First-principles data

| Compound | System | Functional | Remark | ²H quadrupole coupling C_Q (eQV_zz/h) [MHz] | η (EFG) |
|---|---|---|---|---|---|
| non-crystalline InGaZnO4 | H atom (neighbours Ga at 1.59 Å (which has 4 O), Zn at 1.83 Å (4 O); nearest O at 2.43 and 2.43 Å) at interstitial H (charge -1; as H on metal; nearest metals Ga at 1.6 Å, Zn at 1.8 Å, Ga at 2.9 Å, In at 3.0 Å and Ga at 3.2 Å) | r2SCAN meta-GGA | such values missed their lab check, which had only other elements; a learned potential made the glass; usually not the lowest form at this charge | 0.081 | 0.11 |